DFT results

[HSE06 on r2SCAN geometries] amorphous In-Ga-Zn oxide (In:Ga:Zn = 3:1:2), O atom (bonded to 1 In, 1 Ga and 2 Zn; 3.72 Å from the defect) at interstitial H (charge -1; as a hydroxyl; nearest metals Ga at 2.5 Å, In at 2.8 Å, Zn at 2.8 Å, Zn at 3.2 Å and Ga at 3.3 Å) (remark: such values missed their lab check; a learned potential made the glass; it may ionize in a larger cell; metals trap two of the electrons, and in HSE06 such forms are almost never as stable as charge +1; the sign means little, as η is near 1): electric quadrupole coupling constant C_Q of the O-17 nucleus = -1.91 MHz